Calculated properties

At the HISS level, N_O near the a-HfO₂/a-In₃GaZn₂O₈ interface (0.5 Å into the amorphous HfO2 from interface 1, at a site bonded to 2 Hf + 1 In + 1 Zn) (remark: one site in one model; a metastable level in HSE06; includes a wider rearrangement of the stack; not converged with the cell's size; the same calculation in HSE06 missed its lab check) shows a +4/+3 CTL referenced to the VBM of amorphous In₃GaZn₂O₈ of 2.98 eV, a +4/+2 CTL referenced to the VBM of amorphous In₃GaZn₂O₈ of 2.15 eV, a +3/+2 CTL referenced to the VBM of amorphous In₃GaZn₂O₈ of 1.31 eV and a +2/+1 CTL referenced to the VBM of amorphous In₃GaZn₂O₈ of 1.75 eV.